Within r²SCAN, a neutral P vacancy in Cs2MgCdP2 in P-4m2 (24-atom cell) (remark: doubtful) is found to have a net spin magnetic moment per cell of 0.407 μB and a max. atomic spin moment m_s of 0.053 μB.
The (11-20) surface plane of NaYTl2Cl6 (sodium yttrium thallium chloride) in R-3, rhombohedral (thickness t = 15.0 Å) was studied in SOGGA, where its calculated E_g equals 3.69 eV.